First-principles data

ωB97M-V/SMD//B3LYP-D4 with no outer waters gives [Ir(C₂H₇NO)(H₂O)₄]³⁺(aq) (octahedral, singlet, ligand bound by 1 alcohol OH and 1 amine N, protonated at coordinated alcohol O; ligand, in any protonation state: ethanolamine) an Ir partial atomic charge (IAO) of 1.33 e, an intrinsic atomic orbital charge on the ethanolamine ligand of 0.67 e, a mean IAO charge of the aqua ligands of 0.25 e and a max q_IAO(H) of 0.458 e.